Calculated properties

Formula & Symmetry & Method & Result \\
\hline
La$_5$C$_2$Br$_9$ & Pnma & r2SCAN+rVV10 & occupation n_5d per La atom 1.7; occupation n_4f per La atom 0.2; centroid of the occupied La 4f PDOS (E$_{VBM}$ = 0) -2.18 eV; occupation n_2p per C atom 3.0; centroid of the occupied C 2p PDOS (E$_{VBM}$ = 0) -2.50 eV; occupation n_4p per Br atom 5.4 \\
KTl2CdCl5 & Immm & r2SCAN+rVV10 & occupation n_3p per K atom 6.0; centroid of the occupied K 3p PDOS (E$_{VBM}$ = 0) -12.69 eV; occupation n_6s per Tl atom 2.0; centroid of the occupied Tl 6s PDOS (E$_{VBM}$ = 0) -3.17 eV; occupation n_6p per Tl atom 0.7; occupation n_4d per Cd atom 10 \\